uncovered (0001) face of cobalt, surface Co atom (bonded to 9 Co, and to N of the adsorbate; 0.2 Å above the adsorbate-free surface's top heavy atom) beside the adsorbed product of the step aniline → NHPh* + H* (aniline dissociates at a bond to H), surface concentration Γ = 1.19 nm⁻² | r2SCAN ΔSCF on r2SCAN+rVV10 geometries (remark: its lab check passed, but had no case like this; the product may have lower forms; about the mean of a spin-split line) | Co 2p3/2 BE shift from the substrate signal 0.02 eV | initial-state Co 2p3/2 chemical shift referenced to the substrate signal -0.02 eV | final-state relaxation term in BE(Co 2p3/2) − BE(substrate Co 2p3/2) 0.04 eV